Computed values

- AlN, Y replacing Al next to Zr replacing Al, net charge +1 e: r²SCAN QTAIM charge of a single Al atom 3.8 Å away from the defect centre 2.39 e, q<sub>Bader</sub>(Al) averaged over 2 atoms 4.1 Å from the defect center 2.40 e, QTAIM charge of a single N atom 4.2 Å away from the defect centre -2.39 e, q<sub>Bader</sub>(Al) averaged over 2 atoms 4.4 Å from the defect center 2.40 e, QTAIM charge of a single Al atom 4.6 Å away from the defect centre 2.40 e, QTAIM charge of a single Al atom 6.1 Å away from the defect centre 2.40 e